DFT results

Task: estimate the GGA-PBEsol result for perovskite BaZrO3 with 1 Zr replaced by Zn and 2 Ba by La in a supercell of 8 formula units (lowest-energy configuration found, zero stress, space group P1, pseudocubic axes with a ≤ b ≤ c) (remark: the same calculation in PBEsol on the r2SCAN+rVV10 structure missed its lab check).
Answer: optical dielectric constant along the a axis 4.96, ε_∞ along b 5.02 and ε_∞ (E ∥ c) 4.99

Q: What does HSE06 on r²SCAN geometries give for an O atom (bonded to 3 In and 1 Ga; 3.58 Å from the defect) at an O vacancy holding one H (charge -1; as H on metal; the missing O was bonded to 3 In and 1 Ga; nearest metals In at 1.9 Å, In at 2.0 Å, Ga at 2.1 Å, In at 2.7 Å and Ga at 3.7 Å) in amorphous InGaO_x (In/Ga = 3/1) (remark: such values missed their lab check; a learned potential made the glass; it may ionize in a larger cell; metals trap two of the electrons, and in HSE06 such forms are almost never as stable as charge +1)?
A: The C_Q (e²qQ/h) of ¹⁷O is 1.64 MHz.

Task: estimate the LAK ΔSCF on r²SCAN geometries result for a Zn atom (neighbours O at 2.01, 2.04, 2.07, 2.15 and 2.27 Å; nearest metal Zn at 2.68 Å) in amorphous InZnO_x (In/Zn = 5/1) (pristine structure from quench run 3) (remark: not checked against measurements; a learned potential made the glass).
Answer: Zn 2p chemical shift in binding energy, referenced to the average of all Zn sites in the defect-free film 0.18 eV

Task: estimate the rev-vdW-DF2 result for the band of the Si-H stretch of SiH2 bonded to C and Si (2 modes per cell) at the reacting site after the step SiH3CH3(g) → SiH2CH3* + H* (at the two atoms of one dimer (bare Si and bare Si)) on clean Si0.5Ge0.5(001) (2 × 1) (cell covering 2.5 square nanometres) (remark: the product may have lower forms).
Answer: bond length averaged over the stretching bonds 1.501 Å

Task: estimate the RPBE on rescaled r²SCAN geometries result for decohesion at a (111) layer of iron atoms substituting for rhodium in Rh (Fm-3m) (Fe areal density 4.0 nm⁻², i.e. 1 per 4 in-plane primitive cells, uncharged cell, interlayer spacing 2.19 Å at the cut) (remark: the same calculation in r2SCAN missed its lab check).
Answer: change in relaxed cleavage energy per iron atom (energy of segregation from the crystal to the cleaved surface, negative means embrittlement) 0.04 eV and relaxed (W_sep − W_sep,pure)/W_sep,pure 0.7 %

Q: What does LAK on r²SCAN geometries give for an O atom (of a hydroxyl; neighbours In at 2.14 Å (which has 5 O), In at 2.25 Å (5 O); H at 0.979 Å; 0.98 Å from the defect) at interstitial H (charge +1; as a hydroxyl; nearest metals In at 2.6 Å, In at 2.6 Å, In at 2.6 Å, Zn at 2.7 Å and Zn at 3.0 Å) in amorphous InGaZnO4 (cooled at 3 K/ps) (remark: such values missed their lab check; a learned potential made the glass)?
A: The C_Q (e²qQ/h) of ¹⁷O is -5.67 MHz and the η_Q is 0.42.

Task: estimate the ωB97M-V/SMD//B3LYP-D4 result for Si–C scission (cluster: Si(OH)3-CH3, model for: low-k SiCOH, etchant: aq. F⁻) (associative pathway, 6 additional explicit waters, etchant concentration 1 mol/L) (remark: this method missed its lab check; the change with temperature is unreliable).
Answer: Δ‡G at 80 °C (greatest increase from the reactants or any preceding local minimum) 163.4 kJ mol⁻¹ and common logarithm of the transition-state theory (TST) rate per bond per second in 1 molar etchant at 80 °C -11.3

Task: estimate the rev-vdW-DF2 result for a 6-layer stack of WS2 in AbA BcB AbA BcB CaC BcB stacking (sites lettered from the bottom, anions in capitals) (remark: not checked against measurements; this method probably binds layers somewhat too strongly).
Answer: per-interface interlayer cohesive energy 22.58 meV/Å^2

Q: What does PBEsol + Landauer transport give for the ruthenium-containing [1-10] symmetric tilt boundary Σ11(113) in bcc molybdenum (sitting substitutionally on Mo positions, solute excess counted as 1.01 solute atoms per nm²) (remark: the same calculation in r2SCAN missed its lab check on pure metals' clean boundaries; may not be converged)?
A: The excess specific resistance relative to the clean boundary is 0.025 fΩ m², the resistance-area product is 0.842 fΩ m², the ⟨R⟩, average electron reflection probability is 51.5 % and the Landauer G/A is 0.6116 ×10¹⁵ S/m².

Task: estimate the r²SCAN result for an O atom (bonded to 2 In and 1 Ga at 1.86 to 2.16 Å) in In-Ga-Zn oxide (amorphous, 1:4:1 metal atomic ratio) (pristine structure from quench run 7) (remark: such values missed their lab check; a learned potential made the glass).
Answer: C_Q (e²qQ/h) of ¹⁷O 5.54 MHz and η_Q 0.51

Q: What does rev-vdW-DF2//r²SCAN+rVV10 give for the reaction In-O-H* + SiMe3(NMe2) → In-O-SiMe3* + HNMe2 (next cycle's ligand exchange; following O-H* + InMe3 → O-InMe2* + CH4 and then O-InMe2* + H2O → O-InMe(OH)* + CH4 and then O-InMe(OH)* + H2O → O-In(OH)2* + CH4; the grafted In is bonded to one O and one OH of the surface) on (101)-oriented alpha-cristobalite SiO2 with a silanol number of 4.9 OH/nm2 (all single silanols) (calculated in a cell of 1.63 square nanometers) (remark: not checked against measurements; the starting surface has a lower form)?
A: The pre-reaction adsorption energy (negative = energetically favorable) is -0.86 eV, the reaction energy from separated reactants to separated products is -0.70 eV, the reaction energy ΔE at the best site sampled, with reactants and products at infinite separation is -0.85 eV, the reaction energy from isolated reactants to adsorbed products (before desorption) is -1.57 eV and the energy of desorption of the volatile reaction product is 0.87 eV.

Task: estimate the HSE06 on r²SCAN geometries result for an O atom (bonded to 4 In; 3.00 Å from the defect) at an O vacancy (charge +2; the missing O was bonded to 3 In and 1 Ga; nearest metals In at 2.3 Å, In at 2.4 Å, Ga at 2.4 Å, In at 2.5 Å and Ga at 3.7 Å) in amorphous In-Ga-Zn oxide (In:Ga:Zn = 3:2:1) (remark: such values missed their lab check; a learned potential made the glass).
Answer: C_Q (e²qQ/h) of ¹⁷O -2.58 MHz

Q: What does optB86b-vdW on r²SCAN geometries give for vacancy-mediated migration of Fe in Al (Fm-3m) (replacing aluminum, with an aluminum-site vacancy as its partner) (remark: not checked against measurements)?
A: The activation energy for migration in three dimensions is 1.26 eV, the peak energy of the highest impurity–vacancy exchange step, measured from the most strongly bound impurity–vacancy pair is 1.26 eV and the binding energy of the solute–vacancy pair (positive values mean binding) is -0.01 eV.

Q: What does LAK with a full core hole on r²SCAN geometries give for the mean spectrum of 48 random O atoms in amorphous InZnO_x (In/Zn = 1/5) (without defects, with a broadening of 1 eV, energy calibration based on the measured peak position of ZnO) (remark: not checked against measurements; a learned potential made the glass)?
A: The cross-section at the top of the only O K-edge NEXAFS peak is 0.88 Mb.

Q: What does vdW-DF2 give for SiHMe3 adsorbed on bare θ-TaN(0001), ending in Ta (molecular adsorption, coverage 1.12 nm⁻²) (remark: the same calculation in r2SCAN+rVV10 missed its lab check; the surface is metastable, as it has a lower form; at best metastable, as a reacted form is lower in r2SCAN+rVV10)?
A: The adsorption energy E_ads (negative = exothermic) is -0.65 eV.

Q: What does r²SCAN+rVV10 give for an N atom (in a molecule with no bond to the surface; bonded to 2 C and Hf; one of 3 alike) of intact adsorbed HfCp(NMe2)3 on β-Si3N4(0001) slab terminated by 6.0 NH2 and 6.0 NH per square nanometer of surface (adsorbed at an areal density of 0.67/nm²)?
A: The smallest bond length d(N–C) is 1.44 Å, the longest N–C bond length is 1.45 Å, the length of the N–Hf bond is 2.03 Å and the height above the topmost non-hydrogen atom of the adsorbate-free surface is 4.1 Å.

Task: estimate the PBEsol on HSE06 geometries result for Si on Al's site next to a vacancy of N in wurtzite AlN (P63mc) (charge -1, spin 1/2, about Cs symmetry, nucleus: Al with 3 N at 1.93 to 1.95 Å, 2.71 Å from the atom with the most spin, mean of 2 alike).
Answer: Voronoi atomic spin population ρ 0.167 electrons

Q: What does PBE0-D3(BJ)//ωB97X-D3(BJ) give for an intermediate of the gas-phase oxidative addition RhCl3 + N2H4 → Rh(NH2)2Cl3 (singlet, with both the old and the new bonds) (remark: not checked against measurements; a ground state's spin is unsure)?
A: The enthalpy change from the free reactants at 298 K is -189.3 kJ mol⁻¹.

Q: What does r²SCAN on HSE06 geometries give for a complex of a Lu substitutional on Hf and a Sc substitutional on Hf in monoclinic HfO2 (charge -1, spin 1/2, about C1 symmetry, nucleus: Sc with 7 O at 2.06 to 2.25 Å, part of the defect, 2.1 Å from the atom with the most spin) (remark: transition-metal guests' couplings missed their lab check; this charge is never the stable one)?
A: The ⁴⁵Sc isotropic hfc constant is -17.2 MHz and the anisotropic hyperfine constant b of ⁴⁵Sc (A∥ = a + 2b) is 0.44 MHz.

Task: estimate the r²SCAN with half a core hole result for an O atom (of a hydroxyl; neighbours Zn at 2.08 Å (which has 5 O), In at 2.16 Å (6 O); H at 0.976 Å; 0.98 Å from the defect) at interstitial H (charge +1; as a hydroxyl; nearest metals In at 2.4 Å, In at 2.4 Å, Ga at 2.4 Å, Zn at 2.6 Å and Zn at 3.2 Å) in amorphous In-Ga-Zn oxide (In:Ga:Zn = 3:1:2) (1 eV broadening, energy scale calibrated to ZnO's measured peak) (remark: not checked against measurements; a learned potential made the glass).
Answer: maximum cross-section σ_max of the 1st of 2 O K-edge absorption peaks 0.99 Mb and O K-edge XAS intensity at the top of peak 2 of 2 (as a cross section) 1.09 Mb

Task: estimate the HSE result for a Si atom (bonded to 1 O at 1.64 Å and 3 Si at 2.33 to 2.42 Å; bonded to the added O; 0.7 Å into the Si from the interface) at a Si dangling bond (backed by three Si) with added OH (charge 0; 0.5 Å into the amorphous HfO2 from the interface) in a stack of HfO2 on Si(001) (remark: one small model of the interface).
Answer: ground-state IAO charge of Si 0.54 e

Task: estimate the rev-vdW-DF2 result for Co(tmeda)Cl2 adsorbed on Si-terminated CoSi2(111) precovered with 5.4 CH3 per nm² (1.49 nm² cell, tmeda: tetramethylethylenediamine) (remark: the surface itself rearranges).
Answer: largest Co-Cl bond length inside the adsorbate 2.48 Å

Task: estimate the r²SCAN+rVV10 result for the reaction Ge-Ge + H2S → Ge-SH + H-Ge of one molecule with one Ge-Ge bond in amorphous GeSe (at one 2.72 Å bond picked as typical, with the attacked Ge bonded to 2 Se and 1 Ge, and the leaving Ge to 2 Se and 2 Ge at angles of 114°, 115° and 127° to the bond, with the molecule beside it, before it reacts) (remark: a learned potential made the glass; other bonds change too).
Answer: separation between the attacked Ge and the departing Ge 2.56 Å, r(Ge_attacked–S_molecule) 2.52 Å, distance of the transferred hydrogen atom from the molecule's sulfur atom 1.36 Å and distance d(Ge–H) between the leaving and transferred atoms 2.68 Å

Task: estimate the PBE0-D3(BJ)/SMD//B3LYP-D4 result for the breaking of the Si-O bond in a cluster model of SiO2, Si(OSiH3)3-OSiH3, by H3PO4 with H3O⁺ participation in the aqueous phase (reactants plus 3 explicit H2O, preformed etchant complex conc. 1 M, associative mechanism) (remark: this method missed its lab check; the change with temperature is unreliable).
Answer: log10 of the Eyring rate constant per bond (s⁻¹) at 80 °C and 1 M preassociated etchant -1.3 and log10 of the Eyring rate constant per bond (s⁻¹) at 160 °C and 1 M preassociated etchant -0.8

Q: What does r²SCAN+rVV10 give for the ligand transfer Cl* + Sn(acac)2 → acac* + SnCl(acac), which hands acac to a top Cu atom (originally bonded to 3 Cl) on (110) facet of CuCl (simulation cell with a 1.60 nm² cross-section parallel to the surface) (remark: the product has a lower form; the whole slab distorted, so it may not be the real surface)?
A: The ZPE correction to the reaction energy (separated reactants → separated products) is 0.00 eV.

Q: What does r²SCAN give for an O atom (bonded to 3 In at 2.09 to 2.23 Å) in In-Ga-Zn oxide (amorphous, 10:1:1 metal atomic ratio) (pristine structure from quench run 6) (remark: such values missed their lab check; a learned potential made the glass)?
A: The C_Q (e²qQ/h) of ¹⁷O is 5.36 MHz and the η_Q is 0.30.

Q: What does RPBE//rev-vdW-DF2 give for SiBrCl2* ⟶ SiCl2* + Br* on the Si-terminated ZrSi2(021) surface (c < a < b) (remark: not checked against measurements)?
A: The energy change of the surface reaction, each species adsorbed on its own is -0.75 eV.

Q: What does r²SCAN on r²SCAN+rVV10 geometries give for the reaction Si-C + HBr → Si-Br + H-C of one molecule with one Si-C bond in amorphous silicon oxycarbide with 9% C and no H (modelled as Si42C10O64) (at one 1.97 Å bond picked for a low product, with the attacked Si bonded to 3 O and 1 C, and the leaving C to 4 Si at angles of 100°, 110° and 111° to the bond) (remark: barely checked against measurements; the glass is a bond-switching model; other bonds change too; probably about 0.2 eV too low, to judge by coupled cluster on molecules; the highest of 2 saddles; a higher saddle may lie on the way)?
A: The energy of the activated complex relative to the free gas and the bare glass is 1.70 eV and the activation energy relative to the molecule's lowest-energy state next to the bond is 1.87 eV.

Q: What does harmonic transition-state theory on r²SCAN+rVV10//rev-vdW-DF2 give for the reaction CH3N(CH3)CH2CH2NCH3* → CH3N(CH3)CH2CH2NCH2* + H* on Al-terminated Ni2Al3(10-11) (remark: the same calculation in rev-vdW-DF2 missed its lab check on barriers; the barrier may be too low, as DFT didn't follow the whole path)?
A: The log10(k_1/s⁻¹), forward step, T = 200 °C is 1.9, the log10(k_1/s⁻¹), forward step, T = 300 °C is 3.9, the log10(k_1/s⁻¹), forward step, T = 400 °C is 5.2 and the log10 of the reverse rate constant in s⁻¹ at 300 °C, per site at unit coverages is 1.4.

Task: estimate the transition-state theory on RPBE with r²SCAN+rVV10's prefactor result for Ta adatom at a close-packed Pt(100) step (remark: the same calculation in r2SCAN+rVV10 missed its lab check on barriers; the adatom is metastable, as it's lower once it enters or rearranges the surface; the prefactor is assumed, and may be tenfold off; only a scale, as the barrier is under 3 kT).
Answer: k_ex,down per path (T = 250 °C) 1.4e+11 s⁻¹ and k_ex,down per path (T = 400 °C) 2.7e+11 s⁻¹

Q: What does r²SCAN+rVV10 give for the reaction Si-O + HBr → Si-Br + H-O of one molecule with one Si-O bond in borophosphosilicate glass (Si28B6P4O75, B:P:Si = 3:2:14) (in the pre-reactive complex for attack at Si in 4-fold O coordination, at a typical 1.63 Å bond to a leaving O that links 2 Si at an angle of 141°) (remark: the glass is a bond-switching model)?
A: The separation between the Si under attack and the departing O is 1.63 Å, the r(Si_attacked–Br_molecule) is 5.20 Å, the distance of the transferred hydrogen atom from the molecule's bromine atom is 1.44 Å and the distance d(O–H) between the leaving and transferred atoms is 3.37 Å.

Q: What does optB88-vdW on rev-vdW-DF2 geometries give for an ordered monolayer of the alkyne C6H10 (C-H* + R-C≡CH → C-CH=CHR*, R = butyl) on diamond(111), with one H on each top C atom (4.56 molecules per nm², 1 per cell) (remark: this kind of calculation missed its lab check; such changes were mostly too negative)?
A: The surface-dipole contribution to the work function change on coating (vacuum-level step, no band bending) is -0.47 eV.